Simulation summary

A neutral O vacancy (VO) in keatite (silica) (Wyck. 8b, frac. coords. 0.14 0.21 0.15, O-rich environment) was studied in r2SCAN, where its defect formation energy (no ionic relaxation) equals 6.82 eV and its net magnetic moment change Δμ equals 0.0 Bohr magnetons.